Simulation summary

r²SCAN-D4//ωB97X-D3(BJ) run on gaseous C2F3Cl, name: chlorotrifluoroethylene (remark: not checked against measurements) finished: vertical detachment energy (VDE) of the anion = 3.02 eV
transition-state theory on HSE06-D3(BJ)//r²SCAN+rVV10 run on hydroxylated α-cristobalite SiO2(101) with 4.9 single silanols per nm², reaction O-SiCl3* + H → O-SiCl2* + HCl (ligand's removal by a hydrogen atom; following O-H* + SiCl4 → O-SiCl3* + HCl; the grafted Si is bonded to one O of the surface), 1.63 nm² surface cell (remark: not checked against measurements) finished: log rate (base 10, s⁻¹ per free site) with the gas at 1 Torr as the initial state, at 100 °C = -3.5, log rate (base 10, s⁻¹ per free site) with the gas at 1 Torr as the initial state, at 200 °C = -1.6, log rate (base 10, s⁻¹ per free site) with the gas at 1 Torr as the initial state, at 300 °C = -0.3, log rate (base 10, s⁻¹ per free site) with the gas at 1 Torr as the initial state, at 400 °C = 0.6
r²SCAN run on As-substituted Si (Fd-3m, dopant site fraction 3.12%, dopant density 1.5×10²¹ cm⁻³), periodically doped with neutral impurities, r2SCAN cell parameters from before doping, excluding SOC (remark: not checked against measurements) finished: Fermi level position with respect to the conduction band edge (E_F − E_c) = 0.346 eV
HSE06 on r²SCAN geometries run on a-InGaZnO4 at a low density of 5.24 g/cm³, O atom (bonded to 1 In and 2 Ga; 2.70 Å from the defect) at an O vacancy holding one H (charge +1; as H on metal; the missing O was bonded to 2 Ga and 1 Zn; nearest metals Ga at 1.9 Å, Zn at 2.7 Å, Ga at 3.1 Å, Zn at 3.2 Å and Ga at 3.3 Å) (remark: such values missed their lab check; a learned potential made the glass) finished: C_Q(¹⁷O) = 6.05 MHz
DFT-LDA run on monoclinic P21/c ZrO2 with uncompensated V_O on 1.56% of the O sites, lattice-matched to the (111) plane of the polar phase at 0% biaxial strain, in its own lowest-energy orientation, Zr32O63 supercell (remark: not checked against measurements; the monoclinic phase is strongly distorted) finished: shortest cell edge in the pseudocubic setting = 5.042 Å, middle pseudocubic lattice parameter = 5.145 Å, long-axis lattice parameter of the pseudocubic cell = 5.322 Å
ωB97M-V//ωB97X-D3(BJ) run on gas-phase dissociation PtMe(cod)⁺ → PtMe⁺ + cod, cod: 1,5-cyclooctadiene (remark: not checked against measurements; far from the other functionals; spin-contaminated; lacks the spin-orbit correction) finished: fragmentation energy at 0 K = 5.02 eV
r²SCAN+rVV10 run on clean (110) surface of tungsten, methoxo(methyl)bis(methylcyclopentadienyl)hafnium adsorbed on a full inhibitor layer of butanethiol (bound by BuSH → C4H9* + S* + ½ H2; 2.7 per nm²), 1.48 nm² supercell (remark: not checked against measurements) finished: non-dissociative adsorption energy (negative if bound) = -0.91 eV
r²SCAN run on amorphous phase of In-Ga-Zn-O with 2:1:2 cation stoichiometry, O atom (bonded to 2 In and 2 Ga; 3.59 Å from the defect) at interstitial H (charge -1; as H on metal; nearest metals Ga at 1.7 Å, Ga at 1.8 Å, In at 2.7 Å, Zn at 3.0 Å and Ga at 3.3 Å) (remark: not checked against measurements; a learned potential made the glass; usually not the lowest form at this charge; without the cell's charged background, about 0.2 eV higher per unit of positive charge; with the core hole its sign may differ) finished: O 1s binding energy shift in the initial-state approximation, relative to the O mean in the pristine film = 0.25 eV, initial-state ΔBE(O 1s) vs. the same atom without the defect = 0.14 eV
DFT-LDA run on aluminum and germanium co-doped monoclinic Hf0.5Zr0.5O2 (P21/c) on 6.25% and 3.12% of cation sites respectively, with 1.56% of O sites vacant for charge compensation, stress-free, Zr15Hf14Al2GeO63 SQS supercell, one configuration finished: tr(ε^S)/3 (static, relative) = 18.2, minimum principal static dielectric constant (clamped, constant strain) = 15.8, median principal value of the static relative permittivity tensor, constant strain = 18.5, largest principal static relative permittivity ε^S = 20.2
DD-RSH-CAM run on wurtzite beryllium oxide, chlorine interstitial defect (Cl(i)) (remark: the guest may have taken a host atom's site) finished: shortest Cl–Be bond length, q = +1 = 1.97 Å, shortest Cl–Be bond length, q = -1 = 1.90 Å
scalar-relativistic CCSD(T) run on single gas-phase pair of neutral B and Au atoms, lowest electronic state found, head-on collision, vs. center-of-mass energy (remark: not checked against measurements) finished: distance of closest approach at 1000 eV = 0.427 Å, distance of closest approach at 3000 eV = 0.2795 Å
r²SCAN+rVV10 run on Pb-alloyed RP Sr2TiO4 (1 Sr → Pb per 4 f.u.), stress-free, space group Cm (remark: not checked against measurements) finished: effective coordination number (ECN) of lead = 6.7, maximum displacement d_max of Pb from its ideal site = 0.23 Å, average distance from Ti to its bonded neighbors = 1.954 Å, shortest bond distance involving titanium = 1.889 Å, effective coordination number (ECN) of titanium = 5.9, maximum displacement d_max of Ti from its ideal site = 0.06 Å
transition-state theory on RPBE//r²SCAN+rVV10 run on clean silicon (001) 2×1 surface with one gallium atom just beneath the site, reaction PH3(g) → PH2* + H* (dissociative adsorption) at the two atoms of one dimer (bare Si and bare Si), 2.36 nm² surface cell (remark: r2SCAN+rVV10 missed its lab check on barriers) finished: log rate (base 10, s⁻¹ per free site) with the gas at 1 Torr as the initial state, at 600 °C = 2.1, log rate (base 10, s⁻¹ per free site) with the gas at 1 Torr as the initial state, at 800 °C = 2.2, log rate (base 10, s⁻¹ per free site) with the gas at 1 Torr as the initial state, at 1000 °C = 2.3
PBEsol (partly with r²SCAN force constants) + T-matrix and Boltzmann transport run on wurtzite gallium nitride, arsenic at the nitrogen position (As(N)), defect charge +1, spin moment 1 μ_B, scattering by free carriers excluded, direction-averaged (remark: the same calculation in r2SCAN missed its lab check on dopants that give free carriers; the defect's scattering is probably a little low; leaves out scattering by the defect's spin or reorientation; rough, as its electronic state depends on the k-points; sensitive to a small gap between the defect's levels) finished: κ_L at 300 K with 1 × 10¹⁷ defects/cm³ = 224 W/m-K, lattice thermal conductivity at 300 K for a defect concentration of 1 × 10¹⁸ cm⁻³ = 218 W/m-K, phonon thermal conductivity at 300 K and a defect density of 1 × 10¹⁹ cm⁻³ = 180 W/m-K, lattice thermal conductivity κ_L (300 K, 1e20 defects/cm³) = 89.2 W/m-K
rev-vdW-DF2//r²SCAN+rVV10 run on amorphous HfO2 with 6.7 OH per nm², reaction Hf(NMe2)4 → HfC8H24N4(H)* (in which the surface's O-H bond parts, with what it took from the surface in brackets; Hf(NMe2)4 = tetrakis(dimethylamido)hafnium) at a full inhibitor layer of (diethylamino)trimethylsilane (bound by SiMe3(NEt2) + H* → SiC3H9* + C4H11N; 2.5 per nm²), less one molecule per cell,, 1.19 nm² cell (remark: not checked against measurements; one patch of a glass that a learned potential made) finished: energy of the transition state with respect to the separated reactants = -0.51 eV, reaction barrier from the adsorbed state = 0.39 eV, ΔE‡ shift of the TS level by the inhibitor (inhibited − uninhibited, best site on each) = 1.36 eV
ωB97M-V/C-PCM//B3LYP-D4 run on aqueous Ge(OH)3-OGe(OH)3 + HBr reaction (Ge–O cleavage, GeO2 cluster model), associative route in 1 M pre-associated etchant with 3 extra explicit solvent waters (remark: this method missed its lab check) finished: Gibbs energy change ΔG for forming the prereaction complex from the separated reactants at 25 °C = 4.6 kJ mol⁻¹, G(TS1) − G(separated reactants) for Ge–Br formation at 25 °C = 35.4 kJ mol⁻¹, relative Gibbs energy of intermediate 1 (adduct, 25 °C, separated reactants = 0) = 17.0 kJ mol⁻¹, free energy of intermediate 2 (an adduct) with respect to the isolated reactants at 25 °C = 9.8 kJ mol⁻¹, free energy at 25 °C of the third activated complex (cleavage of the Ge-O bond) with the separated reactants taken as zero = 31.9 kJ mol⁻¹, G(product complex) − G(separated reactants) at 25 °C = 27.7 kJ mol⁻¹
HSE run on c-silicon, carbon interstitial defect (C(i)) (remark: a lower state may be missing; this method missed its lab check on levels) finished: 300 K emission peak width (FWHM) for capture of a CBM electron by the +1 charge state = 0.24 eV
r²SCAN-D4//PBE0-D3(BJ) run on gas-phase reaction BMe2(NHiPr) → BHMe2 + HN=CMe2 (remark: not checked against measurements; the saddle lies below the separated products) finished: ΔH‡_298K for a single step = 205.9 kJ mol⁻¹
r²SCAN run on Mn in the symmetric tilt Σ3(112)/[1-10] GB of fcc Ir, 1 solute atom per 0.72 nm² (remark: this method missed its lab check) finished: solute binding energy at the most stable site relative to a substitutional site in bulk Ir, negative if bound = -0.06 eV
HSE06-D3(BJ)//r²SCAN+rVV10 run on a-Si3N4 with 4.3 NH2/nm² and 4.3 NH/nm², Mo(C6H6)2 adsorbed on a full inhibitor layer of acetic acid (bound by AcOH + NH2* → C2H3O2* + NH3; 4.3 per nm²), 1.16 nm² supercell (remark: not checked against measurements; a structure isn't fully relaxed; one patch of a glass that a learned potential made; the slab has a lower form) finished: non-dissociative adsorption energy (negative if bound) = -0.76 eV
HISS run on interstitial H near the interface of Si3N4 on the polar faces of Al0.25Ga0.75N, 3.6 Å into the Al0.25Ga0.75N from interface 1, the metal face, (0001), of Al0.25Ga0.75N against Si3N4, bonded to 1 N at charge +1, bonded to 1 Al + 2 Ga at charge -1 (remark: one site in one model; shallow levels aren't counted; its depth differs with its charge) finished: charge state with minimum formation energy at the Al0.25Ga0.75N VBM = 1 e, stable charge state at the CBM of Al0.25Ga0.75N = -1 e
r²SCAN run on ruthenium in P6_3/mmc, no. 194, isolated 3.05 nm thick (10-10) slab, conduction along [0001] at 300 K, 26 layers of atoms, each face ending in Ru and cut 0.78 Å above the layer beneath (remark: not checked against measurements; magnetic here, unlike the bulk, perhaps spuriously; functionals differ widely on its moments) finished: G_ball/W (ΔE_F = -0.2 eV) = 49.8 G₀/nm, G_ball/W (ΔE_F = -0.1 eV) = 47.7 G₀/nm, G_ball/W (ΔE_F = +0.1 eV) = 45.1 G₀/nm, G_ball/W (ΔE_F = +0.2 eV) = 45.3 G₀/nm
r²SCAN-D4//ωB97X-D3(BJ) run on cleavage of the Pd(CO)–CO bond in gas-phase Pd(CO)2 (remark: not checked against measurements) finished: BDE(0 K) = 1.67 eV
B2GP-PLYP-D3(BJ)//ωB97X-D3(BJ) run on the gas-phase ion-pair formation e⁻ + Ru(CO)2(NH3) → Ru(CO)2⁻ + NH3⁺ + e⁻ (remark: not checked against measurements) finished: E_th (thermochemical, 0 K) = 10.22 eV
r²SCAN run on Zn-Ta codoped zincblende GaN with 33.3% and 16.7% of the cations replaced, respectively, stress-free, Ga24Zn16Ta8N48 SQS supercell, one configuration (remark: not checked against measurements) finished: energy above the wurtzite phase = 34.8 meV per formula unit
rev-vdW-DF2 run on adsorbed Cl atom (Cl_ad) on free-standing monolayer 1T-ZrSe2 finished: charge state with the lowest formation energy at midgap E_F = -1 e
LAK on r²SCAN geometries run on amorphous Ga-Zn oxide (Ga:Zn = 5:1), Ga atom (with a share of the trapped electrons; neighbours O at 1.86, 1.90 and 1.93 Å; nearest metal Ga at 2.80 Å; 1.54 Å from the defect) at an O vacancy (charge 0; the missing O was bonded to 2 Ga and 2 Zn; nearest metals Ga at 1.5 Å, Ga at 1.7 Å, Zn at 2.5 Å, Zn at 2.6 Å and Ga at 3.3 Å) (remark: such values missed their lab check; a learned potential made the glass; the sign means little, as η is near 1) finished: C_Q (e²qQ/h) of ⁷¹Ga = -12.1 MHz, quadrupolar asymmetry parameter η_Q = 0.91
HSE run on Si on Al's site in a stack of amorphous Al2O3 between TiN(001) electrodes, 3.0 Å from the electrode's outer plane at interface 1, at a site bonded to 4 O, 8.6×10¹³ per cm² (remark: one site in one model; includes a wider rearrangement of the stack; a hybrid's energy for a metal is a doubtful reference; not checked against measurements) finished: formation energy at the electrode's Fermi level (against Si and fcc Al) = 2.47 eV
r²SCAN+rVV10 run on a free-standing (001) film of 6 cation layers cut from polar orthorhombic (Pca21) Hf0.5Zr0.5O2, polar axis c, Hf and Zr in alternate planes, 1×2 cell, with 1 × (O²⁻ added on the positive face and O²⁻ taken off on the negative face) per 53 Å² cell (remark: not checked against measurements; it may have no barrier to the lower form; only metastable) finished: mean d(M–O_2c) at the P⁺ surface = 1.98 Å, average q_Bader of O bound to 2 cations (P+ face) = -1.27 e, mean d(M–O_4c) at the P⁺ surface = 2.24 Å, average q_Bader of O bound to 4 cations (P+ face) = -1.38 e
PBE0-D3(BJ)//ωB97X-D3(BJ) run on gaseous PO(OH)2, name: dihydroxooxophosphorus (remark: not checked against measurements) finished: VIE = 9.60 eV, adiabatic ionisation energy = 8.17 eV, EA_vert = 1.21 eV, adiabatic electron affinity (EA_a) = 2.22 eV, vertical detachment energy (VDE) of the anion = 3.08 eV
PBE0-D3(BJ)//ωB97X-D3(BJ) run on dissociative attachment of a free electron to InF3 (gas phase, products InF2⁻ and F) (remark: not checked against measurements) finished: E_th (thermochemical, 0 K) = 1.11 eV
r²SCAN-D4/SMD//B3LYP-D4 run on the aqueous cleavage of the Si-Si bond of Si(OH)F2-SiH3 (a cluster model of silicon) by HF, 3 further explicit waters, etchant at 1 mol/L, associative path (remark: this method missed its lab check) finished: Gibbs free energy of activation ΔG‡ at 25 °C for the greatest climb from the reactants or any previously reached minimum = 87.9 kJ mol⁻¹, log10(k_Eyring/s⁻¹) per bond at 25 °C with 1 mol/L etchant = -2.6